pristine Cu(111), reaction [C4H7O2]* + Ru(tmm)(CO)3 → [C4H7O2]Ru(tmm)(CO)2* + CO (Ru(tmm)(CO)3 = tricarbonyl(trimethylenemethane)ruthenium) at a full inhibitor layer of butanoic acid (bound by nPrCOOH → C4H7O2* + ½ H2; 6.1 per nm²), less one molecule per cell,, cell footprint 1.48 nm² | optB88-vdW//r2SCAN+rVV10 (remark: not checked against measurements) | E(adsorbed products) − E(separated reactants): 1.15 eV
bare W(110), reaction MoF6 → MoF5* + F* at a full inhibitor layer of (dimethylamino)trimethylsilane (bound by SiMe3(NMe2) → SiC5H14N* + ½ H2; 2.0 per nm²), 1.48 nm² cell, gas at 10 Pa | transition-state theory on rev-vdW-DF2//r2SCAN+rVV10 (remark: not checked against measurements; an unconfirmed saddle; the inhibitors move aside, over an unknown barrier; with estimated vibrations) | log10(net TOF / s⁻¹) at 250 °C, without competing reactions: 4.2 | log10(net TOF / s⁻¹) at 400 °C, without competing reactions: 4.1 | log10(net TOF / s⁻¹) at 550 °C, without competing reactions: 4.1
amorphous HfO2 film surface with an areal OH density of 6.7/nm², reaction O-H* + Hf(NMe2)4 → O-Hf(NMe2)3* + HNMe2 (Hf(NMe2)4 = tetrakis(dimethylamido)hafnium) at a full inhibitor layer of (3-aminopropyl)triethoxysilane (bound by APTES + H* → SiC7H18NO2* + C2H6O; 1.7 per nm²), cell footprint 1.19 nm² | HSE06-D3(BJ)//r2SCAN+rVV10 (remark: not checked against measurements; one patch of a glass that a learned potential made) | E(adsorbed products) − E(separated reactants): 0.22 eV
pristine Ru(0001), reaction HfCl4 → HfCl3* + Cl* at a full inhibitor layer of benzenethiol (bound by PhSH → C6H5S* + ½ H2; 1.9 per nm²), less one molecule per cell,, cell footprint 1.57 nm² | r2SCAN+rVV10 | reacting Hf-Cl distance at the transition state: 2.98 Å | reacting Hf-Ru distance at the transition state: 2.97 Å | reacting Cl-Ru distance at the transition state: 2.87 Å
bare TiN(100) slab, reaction RuO4 → RuO3* + O* at a full inhibitor layer of benzaldehyde (bound by benzaldehyde → benzaldehyde*; 2.2 per nm²), less one molecule per cell,, cell footprint 1.78 nm² | rev-vdW-DF2//r2SCAN+rVV10 (remark: not checked against measurements; from a constrained structure, not a true saddle; its electronic state is in doubt) | ΔE_TS (vs. separated reactants): -5.65 eV | TS energy on the inhibited surface relative to that on the uninhibited surface, each at its best site: -0.04 eV
amorphous WO3 with 4.1 OH per nm² (a model of tungsten's native oxide), carrying the product of O-H* + Mo(MeCp)(CO)2(NO) → O-Mo(CO)2(NO)* + MeCpH, reaction Mo(CO)2(NO)* + H2 → Mo(CO)(NO)(H2)* + CO, in-plane cell area 1.46 nm², pressure of the gas 10 Pa | transition-state theory on r2SCAN+rVV10 (remark: not checked against measurements; an approximate top, which may be no true saddle; one patch of a glass that a learned potential made; the precursor's own reaction is doubtful) | common logarithm of the rate coefficient for the reverse process (per second) at 250 °C: 10.9 | log10 of the reactive uptake coefficient at 250 °C: -13.3
θ-TaN(0001) bearing a full NH overlayer in the N sites of the following layer, MoF6 adsorbed, in-plane cell area 0.89 nm², pressure of the gas 10 Pa | transition-state theory on r2SCAN+rVV10 (remark: not checked against measurements; includes a rearrangement of the surface) | common logarithm of the fraction of sites occupied by the intact molecule at equilibrium at 250 °C, disregarding reactions: 0.0
a-SiO2 (4.1 OH/nm²) bearing O-Co(CO)2* formed by O-H* + CpCo(CO)2 → O-Co(CO)2* + CpH, H2 adsorbed, cell footprint 1.45 nm² | transition-state theory on rev-vdW-DF2//r2SCAN+rVV10 (remark: not checked against measurements; one patch of a glass that a learned potential made; the precursor's own reaction is doubtful; the slab has a lower form) | lg(k_des/s⁻¹), molecular desorption, T = 150 °C: 12.5 | lg(k_des/s⁻¹), molecular desorption, T = 250 °C: 12.4 | lg(k_des/s⁻¹), molecular desorption, T = 350 °C: 12.3 | lg(k_des/s⁻¹), molecular desorption, T = 450 °C: 12.2
amorphous Al2O3 with 7.2 F per nm², reaction [C6H6N]H* + Ru(EtCp)2 → [C6H6N]Ru(EtCp)* + EtCpH (Ru(EtCp)2 = bis(ethylcyclopentadienyl)ruthenium) at a full inhibitor layer of aniline (bound by aniline → aniline*; 0.9 per nm²), 1.11 nm² cell | r2SCAN+rVV10 (remark: an unconfirmed saddle; one patch of a glass that a learned potential made; the slab has a lower form) | net Bader charge of the reacting N atom at the TS: -1.41 e | net Bader charge of the reacting H atom at the TS: 0.10 e | net Bader charge of the reacting Ru atom at the TS: 0.76 e | net Bader charge of the reacting C atom at the TS: -0.05 e
bare Mo(110), reaction MoCl5 → MoCl4* + Cl* at a full inhibitor layer of iodoethane (bound by EtI → C2H5* + I*; 2.6 per nm²), less one molecule per cell,, 1.54 nm² cell, gas at 10 Pa | transition-state theory on rev-vdW-DF2//r2SCAN+rVV10 (remark: not checked against measurements; an upper limit; its electronic state is in doubt; the inhibitors move aside, over an unknown barrier; with estimated vibrations) | log10(net TOF / s⁻¹) at 250 °C, without competing reactions: 4.1 | log10(net TOF / s⁻¹) at 400 °C, without competing reactions: 4.1 | log10(net TOF / s⁻¹) at 550 °C, without competing reactions: 4.0
amorphous TiO2 with 4.1 OH per nm², reaction O-H* + Ru(EtCp)(NC4H4) → O-Ru(EtCp)* + pyrrole (Ru(EtCp)(NC4H4) = (ethylcyclopentadienyl)(pyrrolyl)ruthenium), 1.46 nm² cell, gas at 10 Pa | transition-state theory on r2SCAN+rVV10 (remark: this method missed its lab check on sticking probabilities; one patch of a glass that a learned potential made) | log10(net TOF / s⁻¹) at 150 °C, without competing reactions: 1.2